1. amorphous-phase Nb2O5, one H2O molecule, at the saddle point of the hop through one cell's limiting aperture, centered 2.38 Å from the closest atom of the undeformed glass, nearest contact H–O 1.65 Å: r²SCAN+rVV10 (remark: a learned potential made the glass; bonds of the glass change; for the intact gas, which may also react with the glass; a lower path may be missing) highest harmonic vibrational wavenumber of the guest in the rigid glass 3640 cm-1, 2nd highest guest harmonic frequency in the frozen-host approximation 3350 cm-1, 3rd largest harmonic wavenumber of the guest species with the host immobilized 1600 cm-1, 4th highest guest harmonic frequency in the frozen-host approximation 780 cm-1, 5th highest guest harmonic frequency in the frozen-host approximation 640 cm-1, 6th highest guest harmonic frequency in the frozen-host approximation 500 cm-1